{"compound": "a-Ta2O5 functionalized with OH at 4.7 groups/nm²", "system": "N atom (bonded to 2 H and C, and to Ta of the surface) of intact adsorbed aniline, coverage 0.79 per nm²", "method": "PBEsol ΔSCF on r2SCAN+rVV10 geometries", "remark": "its lab check passed, but had no case like this; one small patch, and a learned potential made the glass; the surface is metastable, as it has a lower form", "N 1s core ionization energy (relative to the vacuum level of the surface with no adsorbate, calibrated using one experimental peak) [eV]": 404.81}
{"compound": "β-Si3N4(0001) slab terminated by 6.0 NH2 and 6.0 NH per square nanometer of surface", "system": "N atom (in NH; bonded to H, and to N of the surface; accepting an H bond from N) of reacted atomic N (turned into NH (with H from the slab, on N)), coverage 0.67 per nm²", "method": "PBEsol ΔSCF on r2SCAN+rVV10 geometries", "remark": "its lab check passed, but had no case like this; other products may be lower; less sure, as electrons probably drifted into a level that the hole pulls down; about the mean of a spin-split line", "N 1s core ionization energy (relative to the vacuum level of the surface with no adsorbate, calibrated using one experimental peak) [eV]": 402.47, "N 1s BE shift from the substrate signal [eV]": 1.92}
{"compound": "α-cristobalite SiO2(101) surface with 4.9 single silanol groups per nm²", "system": "N atom (in CuH3N2; bonded to H, N and Cu) of the adsorbed product of the step O-Cu(hfac)* + N2H4 → O-Cu(NHNH2)* + Hhfac (earlier: Cu(hfac)2 binds at O-H and loses hfac as Hhfac), coverage 0.61 per nm²", "method": "PBEsol ΔSCF on r2SCAN+rVV10 geometries", "remark": "its lab check passed, but had no case like this; the product may have lower forms; less sure, as electrons probably drifted into a level that the hole pulls down; about the mean of a spin-split line", "N 1s core ionization energy (relative to the vacuum level of the surface with no adsorbate, calibrated using one experimental peak) [eV]": 405.98}
{"compound": "hydroxylated α-Al2O3(0001) (15.3 bridging OH/nm²)", "system": "N atom (in C7H11NZr; bonded to 2 C and Zr; accepting an H bond from O) of the adsorbed product of the step O-H* + O-Zr(C5H5)(NMe2)2* → (O)2Zr(C5H5)(NMe2)* + HNMe2 (earlier: ZrCp(NMe2)3 binds at O-H and loses NMe2 as HNMe2), coverage 0.73 per nm²", "method": "HSE06 ΔSCF on r2SCAN+rVV10 geometries", "remark": "its lab check passed, but had no case like this; the product may have lower forms", "N 1s core ionization energy (relative to the vacuum level of the surface with no adsorbate, calibrated using one experimental peak) [eV]": 401.55}